Computed values

* Mg30MnVO32 (space group P4/mmm): Boltzmann equation in r2SCAN+U (remark: without scattering by spins) ratio of the best direction's lattice thermal conductivity to the worst's at 300 K by the Boltzmann equation in r2SCAN+U 1.00, lattice thermal conductivity in its worst direction at 300 K by the Boltzmann equation in r2SCAN+U 32.18 W/(m K), mean lattice thermal conductivity in r2SCAN+U at 300 K 32.2 W/(m K)
* Bi₃FeO₇ (space group P2₁): Boltzmann equation in r2SCAN+U (remark: without scattering by spins) ratio of the best direction's lattice thermal conductivity to the worst's at 300 K by the Boltzmann equation in r2SCAN+U 1.37, lattice thermal conductivity in its worst direction at 300 K by the Boltzmann equation in r2SCAN+U 1.58 W/(m K), mean lattice thermal conductivity in r2SCAN+U at 300 K 1.90 W/(m K)
* Ca2V3O8 (space group C2/m): Boltzmann equation in r2SCAN+U (remark: without scattering by spins) ratio of the best direction's lattice thermal conductivity to the worst's at 300 K by the Boltzmann equation in r2SCAN+U 1.16, lattice thermal conductivity in its worst direction at 300 K by the Boltzmann equation in r2SCAN+U 5.49 W/(m K), mean lattice thermal conductivity at 300 K by the Boltzmann equation in r2SCAN+U 5.79 W/(m K)
* CuFeGaO₄ (space group Imma): Boltzmann equation in r2SCAN+U (remark: without scattering by spins) ratio of the best direction's lattice thermal conductivity to the worst's at 300 K by the Boltzmann equation in r2SCAN+U 1.36, lattice thermal conductivity in its worst direction at 300 K by the Boltzmann equation in r2SCAN+U 5.46 W/(m K), mean lattice thermal conductivity in r2SCAN+U at 300 K 6.27 W/(m K)
* NiHfF₆ (space group R3̄): Boltzmann equation in r2SCAN+U (remark: without scattering by spins) ratio of the best direction's lattice thermal conductivity to the worst's at 300 K by the Boltzmann equation in r2SCAN+U 1.44, lattice thermal conductivity in its worst direction at 300 K by the Boltzmann equation in r2SCAN+U 3.95 W/(m K), mean lattice thermal conductivity at 300 K by the Boltzmann equation in r2SCAN+U 4.53 W/(m K), mean lattice thermal conductivity in r2SCAN+U at 300 K in grains of 20 nm 2.7 W/(m K)
* Li₅Ni₂(PO₄)₃ (space group P1̄): Boltzmann equation in r2SCAN+U (remark: without scattering by spins) ratio of the best direction's lattice thermal conductivity to the worst's at 300 K by the Boltzmann equation in r2SCAN+U 1.29, lattice thermal conductivity in its worst direction at 300 K by the Boltzmann equation in r2SCAN+U 1.54 W/(m K), mean lattice thermal conductivity in r2SCAN+U at 300 K 1.73 W/(m K)
* trirutile Cr₂WO₆: Boltzmann equation in r2SCAN+U (remark: without scattering by spins) ratio of the best direction's lattice thermal conductivity to the worst's at 300 K by the Boltzmann equation in r2SCAN+U 1.09, lattice thermal conductivity in its worst direction at 300 K by the Boltzmann equation in r2SCAN+U 25.92 W/(m K), mean lattice thermal conductivity at 300 K by the Boltzmann equation in r2SCAN+U 26.66 W/(m K), mean lattice thermal conductivity in r2SCAN+U at 300 K in grains of 50 nm 9.6 W/(m K)
* Al₂V₂O₇ (space group C2/c): Boltzmann equation in r2SCAN+U (remark: without scattering by spins) ratio of the best direction's lattice thermal conductivity to the worst's at 300 K by the Boltzmann equation in r2SCAN+U 1.15, lattice thermal conductivity in its worst direction at 300 K by the Boltzmann equation in r2SCAN+U 4.37 W/(m K), mean lattice thermal conductivity in r2SCAN+U at 300 K 4.79 W/(m K)
* ScWO₄ (space group Cmmm): Boltzmann equation in r2SCAN+U (remark: without scattering by spins) ratio of the best direction's lattice thermal conductivity to the worst's at 300 K by the Boltzmann equation in r2SCAN+U 2.26, lattice thermal conductivity in its worst direction at 300 K by the Boltzmann equation in r2SCAN+U 14.08 W/(m K), mean lattice thermal conductivity in r2SCAN+U at 300 K 20.7 W/(m K)
* MgNi₄O₈ (space group R3̄m): Boltzmann equation in r2SCAN+U (remark: without scattering by spins) ratio of the best direction's lattice thermal conductivity to the worst's at 300 K by the Boltzmann equation in r2SCAN+U 4.59, lattice thermal conductivity in its worst direction at 300 K by the Boltzmann equation in r2SCAN+U 9.68 W/(m K), mean lattice thermal conductivity in r2SCAN+U at 300 K 32.86 W/(m K)
* sarcopside iron(II) phosphate: Boltzmann equation in r2SCAN+U (remark: without scattering by spins) ratio of the best direction's lattice thermal conductivity to the worst's at 300 K by the Boltzmann equation in r2SCAN+U 1.49, lattice thermal conductivity in its worst direction at 300 K by the Boltzmann equation in r2SCAN+U 3.44 W/(m K), mean lattice thermal conductivity in r2SCAN+U at 300 K 4.53 W/(m K)
* Cu₂ScO₄ (space group C2/c): Boltzmann equation in r2SCAN+U (remark: without scattering by spins) ratio of the best direction's lattice thermal conductivity to the worst's at 300 K by the Boltzmann equation in r2SCAN+U 1.39, lattice thermal conductivity in its worst direction at 300 K by the Boltzmann equation in r2SCAN+U 11.42 W/(m K), mean lattice thermal conductivity in r2SCAN+U at 300 K 13.24 W/(m K)
* murdochite-type Ni6MnO8 (space group Fm-3m): Boltzmann equation in r2SCAN+U (remark: without scattering by spins) ratio of the best direction's lattice thermal conductivity to the worst's at 300 K by the Boltzmann equation in r2SCAN+U 1.00, lattice thermal conductivity in its worst direction at 300 K by the Boltzmann equation in r2SCAN+U 16.65 W/(m K), mean lattice thermal conductivity at 300 K by the Boltzmann equation in r2SCAN+U 16.65 W/(m K), mean lattice thermal conductivity in r2SCAN+U at 300 K in grains of 50 nm 6.2 W/(m K)
* Mg2FeO4 (space group Cmmm): Boltzmann equation in r2SCAN+U (remark: without scattering by spins) ratio of the best direction's lattice thermal conductivity to the worst's at 300 K by the Boltzmann equation in r2SCAN+U 2.74, lattice thermal conductivity in r2SCAN+U at 300 K in the worst direction 14.6 W/(m K), mean lattice thermal conductivity at 300 K by the Boltzmann equation in r2SCAN+U 23.70 W/(m K)
* Mn₃WO₆ (space group R3̄): Boltzmann equation in r2SCAN+U (remark: without scattering by spins) ratio of the best direction's lattice thermal conductivity to the worst's at 300 K by the Boltzmann equation in r2SCAN+U 1.16, lattice thermal conductivity in its worst direction at 300 K by the Boltzmann equation in r2SCAN+U 1.82 W/(m K), mean lattice thermal conductivity at 300 K by the Boltzmann equation in r2SCAN+U 2.01 W/(m K), mean lattice thermal conductivity in r2SCAN+U at 300 K in grains of 50 nm 1.6 W/(m K)
* Y3MoO6 (space group R-3): Boltzmann equation in r2SCAN+U (remark: without scattering by spins) ratio of the best direction's lattice thermal conductivity to the worst's at 300 K by the Boltzmann equation in r2SCAN+U 1.18, lattice thermal conductivity in its worst direction at 300 K by the Boltzmann equation in r2SCAN+U 13.84 W/(m K), mean lattice thermal conductivity at 300 K by the Boltzmann equation in r2SCAN+U 15.53 W/(m K), mean lattice thermal conductivity in r2SCAN+U at 300 K in grains of 20 nm 4.19 W/(m K)